Q: What does DFT (PBEsol) give for the band of the Si-O stretch of OH bonded to Si (mixed with the bend of OH bonded to Si; motion of the slab's own bonds; the lower in wavenumber of 2 such; one mode per cell) at the reacting site after the step O-SiMe3* + BCl3 → O-BCl2* + SiMe3Cl (earlier: SiMe3(NMe2) binds at O-H and loses NMe2 as HNMe2) on OH-terminated α-cristobalite SiO$_2$(101) with 4.9 single Si-OH groups per nm² (1.6 nm² cell) (remark: not checked against measurements; the product may have lower forms)?
A: The infrared intensity (per cell, field normal to the surface) is 0.1 km/mol.

Task: estimate the DFT (PBEsol) result for the band of the Si-O stretch of O bonded to three Hf and Si (one mode per cell) at the reacting site after the step O-H* + SiCl4 → O-SiCl3* + HCl on hydroxylated ($\bar{1}$11)-oriented monoclinic HfO$_2$ surface with 2.3 × 10¹⁴ terminal and 2.3 × 10¹⁴ bridging OH per cm² (1.3 nm² cell) (remark: not checked against measurements; the product may have lower forms).
Answer: infrared intensity (per cell, field normal to the surface) 150 km/mol